crystal; space group; system; lab value; functional; remark; result
Mg5ZnS2Te4; Cm; -; -; LDA; -; calculated band gap 1.7 eV
Cs2CuAuI6; I4/mmm; -; -; PBEsol; doubtful: two programs disagree under PBEsol; mean electron mass 0.31 electron masses
monoclinic tungstic oxide; P2_1/c; under +4.5% shear between [010] and [001]; unstrained WO3 (P21/c): electron mass = 0.9 m_e (298 K, approximate value); PBEsol; -; mean electron mass 0.40 electron masses
InSbS2; R3m; under biaxial strain of +1.5% in the (0001) plane, other dimensions fixed; -; rVV10; -; mean electron mass 0.39 electron masses
Mo3Ir2Cu3; R32; -; -; HSE06; -; density of states within about 0.2 eV of the Fermi level 0.541 states/eV per atom
MgNb2O5; Cmcm; -; -; HSE06; -; calculated band gap 1.1 eV
In3Au2Co2Sb3; P3m1; -; -; HSE06; -; bulk modulus 89 GPa
Ga3AlN2Sb2; Pm; -; -; r2SCAN+D3(BJ); -; "reflectance at 589 nm 49.68 %; refractive index at 589 nm 2.193; extinction coefficient at 589 nm 2.690; refractive index at 193 nm 1.381; extinction coefficient at 193 nm 1.995"
Ti2SiWC4; P3m1; -; -; v2-sregTM; -; density of states within about 0.2 eV of the Fermi level 0.272 states/eV per atom
MgBe3SeTe3; Amm2; -; -; r²SCAN; -; volume 24 Å³ per atom
Mg2PbZnTe4; Pm; uniaxially strained by +1.5% along [100], zero transverse strain; -; GW (G₀W₀@PBEsol); -; "onset of strong absorption (10 per μm) 2.549 eV; reflectance at 589 nm 26.80 %; refractive index at 589 nm 3.147; extinction coefficient at 589 nm 0.008; refractive index at 193 nm 1.704; extinction coefficient at 193 nm 2.139"
Zr3PtS8; P-3m1; -; -; HSE06+D3(BJ); doubtful: it includes the strain energy of another functional's geometry; energy of formation -1.5 eV per atom
YMnRh2; P4/mmm; -; -; PBEsol+DMFT; -; "largest lasting moment of a d shell in the paramagnet 4.026 μB; largest instantaneous moment of a d shell 4.119 μB"
CaNi2O3; Immm; -; -; PBEsol; -; calculated band gap 0.0 eV
V3Ta5; P4/mmm; -; -; BLYP; -; calculated band gap 0.0 eV
ordered HfCoSi0.5Ge1.5; Amm2; -; -; PET-OMat-S (machine-learned potential); -; bulk modulus 149 GPa
Sn2SiSe3S; Cm; Cm site ordering, fraction of unlike pairs = 39%; -; r²SCAN; -; energy of formation -0.4 eV per atom
Cu2HgPbS3Se; P1; P1 site ordering, fraction of unlike pairs = 50%; -; HSE06; doubtful: it includes the strain energy of another functional's geometry; energy relative to the Cm order 14.41 meV/atom
Co2Pd2Ni3; Cm; -; -; EAM (force field); -; volume 12 Å³ per atom
ZrTi2GeO8; Cm; P = 2.5 GPa; -; PBEsol; -; volume 12 Å³ per atom
Ag4HgGe2Te7; Cc; -; -; MACE-MPA-0+D3(BJ) (machine-learned potential); -; "shear modulus (Hill average) 8.77 GPa; Young's modulus (Hill average) 24.29 GPa; Poisson's ratio (Hill average) 0.386; longitudinal speed of sound in a polycrystal 2.718 km/s; transverse speed of sound in a polycrystal 1.173 km/s; elastic Debye temperature 125.5 K"
Li2TiN2; P-3m1; -; -; SevenNet-0 (machine-learned potential); -; energy of formation -1.1 eV per atom
ordered Sc0.25Ga0.5Al0.25N; Pm; P = 6 GPa; -; r²SCAN; -; "lattice constant a 5.150 Å; lattice constant b 3.212 Å; lattice constant c 5.581 Å; density 4.809 g/cm³; mean distance to the nearest neighbour 1.913 Å; shortest distance from Ga to its first shell of neighbours 1.901 Å"
Nb3Ru2Mo4; P-3m1; -; -; PBEsol; -; "Poisson's ratio (Hill average) 0.328; longitudinal speed of sound in a polycrystal 6.130 km/s; transverse speed of sound in a polycrystal 3.104 km/s; elastic Debye temperature 415.1 K"